First-principles data

BEEF-vdW predicts that C14H12N2O4 in P-1 (remark: doubtful: it includes the strain energy of another functional's geometry) has a formation energy from the elements of -0.28 eV per atom.